Task: estimate the r2SCAN result for In₆NP₂As₃ (P3m1) (under biaxial strain of -2% in the (0001) plane).
Answer: lowest Γ-point phonon frequency excluding acoustic modes (imaginary reported as negative) 28.44 cm⁻¹

Q: What does PBEsol give for CdIn₄P₄Se (R3m)?
A: The lowest Γ-point phonon frequency excluding acoustic modes (imaginary reported as negative) is 31.56 cm⁻¹.

Q: What does HSE06 give for Ge3Si7 (R3m) (-0.75% biaxial strain in the (0001) plane)?
A: The lowest Γ-point phonon frequency excluding acoustic modes (imaginary reported as negative) is 66.19 cm⁻¹.

Q: What does HSE06 give for ordered Co₂Ge₀.₅Si₀.₅ (P4/mmm) (remark: doubtful)?
A: The lowest Γ-point phonon frequency excluding acoustic modes (imaginary reported as negative) is -843.8 cm⁻¹.